Calculated properties

germanium, boron-nitrogen pair (BGe–NGe), total magnetic moment 2 μB for q = -2 and 1 μB for q = -3 / r2SCAN meta-GGA (remark: one charge is never the lowest (negative U); the spin is unsure; a lower electronic state was found; it has rearranged away from the named sites; the pair isn't bound at some charges; one charge would lose its carrier to a band; such barriers missed their lab check, and real ones can be far lower) / classical capture barrier from the configuration-coordinate curves (electron capture at charge -2) 0.03 eV
breaking of the Si–O bond by aqueous H₃PO₄ plus H₃O⁺ in a Si(NH₂)₂(OH)-OSiH₃ cluster representing silicon oxynitride, 3 more waters included explicitly, 1 mol dm⁻³ etchant with its components already associated, proceeds associatively, not by the lowest path found / r²SCAN-D4/SMD//B3LYP-D4 (remark: this method missed its lab check; rough, as a constrained structure stands in for a saddle) / Gibbs energy barrier at 25 °C (largest rise from the reactants or any minimum reached first) 47.2 kJ/mol